First-principles data

DFT-r2SCAN predicts that Ti3MoSi4 (Pmmm) ((010) biaxial strain ε∥ = -1.5%, ordered-cell indexing) has a density of electronic states g(E) within roughly 0.4 eV on either side of the Fermi level of 0.541 states/eV per atom.

DFT (LDA) predicts that TiSn3S4Te4 (R3m) has a density of electronic states g(E) within roughly 0.4 eV on either side of the Fermi level of 0.427 states/eV per atom.

DFT-r2SCAN gives a neutral W vacancy (site 2 of 2) in W2MoN3 (Amm2) (supercell size: 30 atoms) (remark: doubtful: the average over energy may be far from the value at the Fermi level itself, and can even change the other way) a density of electronic states g(E) within roughly 0.4 eV on either side of the Fermi level of 0.449 states/eV per atom.

DFT-PBEsol gives an Ag-for-Ru substitution in B2 AlRu (Pm-3m) (1/16 substitution) (remark: doubtful) a density of electronic states g(E) within roughly 0.4 eV on either side of the Fermi level of 0.658 states/eV per atom.

WC gives Mn2BiAs (P-6m2) a computed band-gap energy of 0.00 eV.

DFT-PBE predicts that MnPdGe (P-62m) (remark: doubtful: it includes the strain energy of another functional's geometry) has an enthalpy of formation of -0.23 eV atom⁻¹.

DFT-PBEsol predicts that a (101)-oriented anti-ThCr2Si2-type La2BiO2 surface (11.6 Å thick) has a density of electronic states g(E) within roughly 0.2 eV on either side of the Fermi level of 0.126 states/eV per atom.

DFT-PBEsol gives PbCrO4 (Cmmm) a min. optical phonon freq. at Γ (imag. as negative) of 79.04 cm^-1.

DFT-PBEsol predicts that PdNi2 (P-3m1) has a C11 of 340.5 GPa, a C12 of 154.5 GPa, a C13 of 133.8 GPa, a C33 of 363.4 GPa, a C44 of 81.27 GPa and a Poisson's ratio (Voigt–Reuss–Hill average) of 0.318.

PBE+D3 predicts that ordered SiSe1.5S0.5 (C2) (remark: doubtful: it includes the strain energy of another functional's geometry) has an enthalpy of formation of -0.49 eV atom⁻¹.

DFT-PBEsol gives the (11-20) surface of Ni2PAs (P-6m2) (3.5 Å film) a workfunction of 4.81 eV.

PET-OMAD-S (machine-learned potential) predicts that Rh2SbSe8 (P-1) has a cell volume per atom of 21.0 Å^3/atom.

DFT-PBEsol predicts that a Sb-for-Mg substitution in MgCd2Se3 (P21) (1/4 substitution) has an energy of substitution of 3.66 eV.

MACE-MPA-0 (machine-learned potential) gives Cs3BrI2 (Cmmm) an enthalpy of formation of -1.72 eV atom⁻¹.

SevenNet-0 (machine-learned potential) predicts that ScTaO4 (C2/m) has a K0 of 153 GPa.

HSE06@PBE predicts that a (010)-oriented ordered Ge0.5Si0.5O2 surface (Cmmm) (12.3 Å thick) has an ionization potential of 9.13 eV.

DFT-HSE06 predicts that a free-standing 2D crystal of WSSe (R3m) (1 ML) (remark: doubtful) has an ionization potential of 6.18 eV.

rev-vdW-DF2 gives a free-standing 2D crystal of ordered W0.5Mo0.5O3 (Pm) (2 monolayers) (remark: doubtful) an electron affinity χ of 7.21 eV.

PET-MAD-S 1.6 (machine-learned potential) gives Rb4SrMgZn2F12 (I4/mmm) a cell volume per atom of 15.3 Å^3/atom.

MACE-MPA-0 (machine-learned potential) predicts that a neutral N vacancy in chalcopyrite MgSiN2 (supercell size: 32 atoms, reference: pure elements) has an E_form of 4.53 eV.

DFT-PBEsol predicts that a (11-20)-oriented NaNCO surface (R3m) (6.9 Å thick) (remark: doubtful: it includes the strain energy of another functional's geometry) has a surface formation energy of 0.21 J/m2.

SevenNet-l3i5+D3(BJ) (machine-learned potential) predicts that a neutral Zr vacancy in Mg2ZrO4 (Imma) (supercell size: 28 atoms, reference: pure elements) has an E_form of 15.05 eV.

DFT-PBEsol predicts that BaPbSn2O6 (Pmm2) (remark: doubtful) has a hole effective mass mh* harmonically averaged over directions of 1.263 mₑ.

DFT-PBE predicts that a Hf-for-Zr substitution (site 2 of 2) in ordered Zr1.5Ti0.5N (Amm2) (1/12 substitution) has a unit-cell parameter a of 3.240 Å, a lattice constant b of 7.665 Å, a c of 7.349 Å, a mean distance between the dopant and its 3 nearest neighbours of 2.239 Å and a relative variation of the volume per atom of -0.250 %.